Computed values

With r²SCAN on r²SCAN+rVV10 geometries, we obtain for an N atom (bonded to 2 H and C, and to Al of the surface; donating an H bond to O) of intact adsorbed aniline on clean (1-102)-oriented α-Al2O3 surface (surface concentration Γ = 0.82 nm⁻²) a Q_Bader of N (ground state) of -1.38 e, a QTAIM charge of N in the presence of the core hole, including the hole's charge of -1.32 e and a gain in QTAIM electron population of the adsorbate due to the core hole (exaggerates the charge transfer) of 0.15.